Formula & Symmetry & Functional & Result \\
\hline
Pd3Y & P6_3/mmc & DFT-r2SCAN & reflectance dip wavelength 710 nm; reflectivity at the dip wavelength 45 % \\
FeRh4Pt & P4/mmm & DFT-r2SCAN & d_NN(Fe–Rh) 2.60 angstrom; nearest-neighbour spacing d(Rh–Rh) 2.70 angstrom; nearest-neighbour spacing d(Pt–Pt) 2.71 angstrom \\
beta-RuP4 & P-1 & r2SCAN shifted to the HSE06 gap & principal refractive index at 589 nm (33° from b) 4.19; real part of the refractive index at 589 nm with the electric field 28° off the a axis 4.21; principal index of refraction at λ = 589 nm with vibration direction 25° from c 4.36 \\
Au3Ga2Al & Pmmn & DFT-r2SCAN & volume 17.4 A^3/atom \\
La5RuAg2 & Pbam & DFT-r2SCAN & unscreened Drude plasma energy 2.28 eV; smallest principal Drude plasma energy ħω_p 1.97 eV; lowest plasmon energy 11.03 eV; localised surface plasmon Q factor (−ε_1/ε_2) for 633 nm light 0.25; α_s (opaque sample) 40 %; luminous transmittance of a 10 nm thick film 28 % \\
BaEr2CuO5 & Pnma & DFT-r2SCAN & ΔE_f -3.05 eV per atom \\
InAuCa4 & C2/c & DFT-r2SCAN & width of the hyperbolic frequency range 0.00 eV; interband ε_2 averaged over 800–2500 nm 34 \\
TiSr2S8O28 & P2_1/c & r2SCAN + SOC & valence-band spin splitting Δ_v 0.00 meV; spin-splitting coefficient α_VB 0.00 eV Å; spin splitting of the conduction band 0.00 meV; k-linear conduction-band spin-splitting coefficient 0.00 eV Å \\